{"formula": "ScInAl2N4", "sg": "P2/m", "case": "+2% biaxial strain in the (001) plane", "xc": "OFR2", "mean atomic volume [Å3/atom]": 10.5}
{"formula": "hexagonal LiO", "sg": "P6_3/mmc", "case": "+4.5% shear deformation between [0001] and [11-20]", "xc": "r2SCAN meta-GGA", "wavenumber of the lowest-lying optical phonon at the Brillouin zone centre (negative if imaginary) [1/cm]": 133.1, "mean high-frequency relative permittivity": 2.879, "n∞ (orientational average)": 1.697}
{"formula": "Ag3Au3Zn4", "sg": "C2/m", "xc": "GGA-PBEsol", "mean atomic volume [Å3/atom]": 15.5}
{"formula": "Cu3Au-type VPt3", "xc": "PBEsol+DMFT", "largest local d moment surviving at long times in the paramagnet [μB]": 1.352, "largest instantaneous d-electron local moment [μB]": 2.217, "quasiparticle mass renormalisation": 2.082}